Calculated properties

With hybrid DFT (HSE06), we obtain for a neutral missing P atom (VP) (site 1 of 3) in In$_{6}$P$_{5}$As (Pmm2, No. 25) (24-atom simulation cell) (remark: doubtful) a total spin magnetic moment of the cell of 0.500 Bohr magnetons and a highest spin moment of any atom of 0.083 Bohr magnetons.
Calculations on substitutional Ni on the Ag site (NiAg) (site 1 of 3) in Ag$_{6}$TaNbTe$_{8}$ (P$\bar{4}$m2, No. 115) (1 out of 12) with DFT (PBEsol) (remark: doubtful) yield a total spin magnetic moment of the cell of 0.238 Bohr magnetons and a highest spin moment of any atom of 0.119 Bohr magnetons.
Calculations on N substituting for O (next to 1 Mg and 3 Sn) in MgSnO2 (Ama2) (1 in 16) with optPBE-vdW yield a total spin magnetic moment of the cell of 1 Bohr magnetons and a highest spin moment of any atom of 0.208 Bohr magnetons.
With r2SCAN+rVV10, we obtain for substitutional Nb on the Sb site (NbSb) (site 2 of 2) in trigonal GST147 (1 out of 16) a total spin magnetic moment of the cell of 2 Bohr magnetons and a highest spin moment of any atom of 1.543 Bohr magnetons.
With HSE06+D3(BJ), we obtain for V substituting for Hf in HfSnPt2Se8 (P2/m) (1 in 4) (remark: doubtful) a total spin magnetic moment of the cell of 1 Bohr magnetons.
Calculations on substitutional Mo on the Zr site (MoZr) (8-fold site) in Zr$_{3}$GeO$_{8}$ (I$\bar{4}$2m, No. 121) (1 out of 6) with DFT (r2SCAN) yield a total spin magnetic moment of the cell of 2 Bohr magnetons and a highest spin moment of any atom of 1.675 Bohr magnetons.
Calculations on substitutional Li on the In site (LiIn) in wolframite indium orthoniobate (1 out of 8) with DFT (r2SCAN) yield a total spin magnetic moment of the cell of 2 Bohr magnetons and a highest spin moment of any atom of 0.653 Bohr magnetons.
With DFT (PBEsol), we obtain for a neutral missing N atom (VN) (next to 2 Al and 2 Sc) in ordered Sc$_{0.625}$Al$_{0.375}$N (P$\bar{4}$, No. 81) (32-atom simulation cell) (remark: doubtful: the moment doesn't fit the electron count, so bands are partly filled on this k-mesh) a total spin magnetic moment of the cell of 0.722 Bohr magnetons and a highest spin moment of any atom of 0.061 Bohr magnetons.
With r2SCAN+rVV10, we obtain for a neutral Se vacancy in K5CoSeO2 (P4/mmm) (36-atom cell) a total spin magnetic moment of the cell of 8 Bohr magnetons and a highest spin moment of any atom of 1.758 Bohr magnetons.
With DFT (r2SCAN), we obtain for a neutral Co-on-Sc antisite defect (CoSc) (12-fold site) in Sc$_{2}$Co$_{12}$P$_{7}$ (P$\bar{6}$, No. 174) (42-atom simulation cell) a total spin magnetic moment of the cell of 13.48 Bohr magnetons and a highest spin moment of any atom of 1.853 Bohr magnetons.
With MVS, we obtain for Br substituting for Se (next to 1 Mo and 2 Re) in a sheet of TaMoReSe6 (1 in 18) a total spin magnetic moment of the cell of 1 Bohr magnetons and a highest spin moment of any atom of 0.459 Bohr magnetons.
Calculations on Ge replacing Mn (GeMn) in YMn3Al4O12 (Im-3) (1 in 6) with PBEsol+U (remark: not the ground state) yield a total spin magnetic moment of the cell of 21 Bohr magnetons and a highest spin moment of any atom of 4.652 Bohr magnetons.